First-principles data

Compound; Theory; Work of separation [J/m²]; Shortest distance across [Å]; Interface dipole [eV]
hexagonal K3P (0001)/tetragonal BaHI (001); r²SCAN+rVV10; 0.195; 3.58; -0.818
cubic NaCl (100)/stannite Ag2ZnSnS4 (001); r²SCAN+rVV10; 0.429; 2.98; -0.475